[r2SCAN] MgZrF6 [P312]: density = 2.94 g/cm³, energy above competing phases = 142 meV/atom, cohesive energy = 5.40 eV/atom
[r2SCAN] Zr3SnO8 [P1]: formation energy = -3.2 eV per atom
[r2SCAN] BaAs2 [Pc]: formation energy = -1.0 eV per atom
[r2SCAN] Sr2Si3 [Cmcm], (111) surface: surface energy = 0.6 J/m²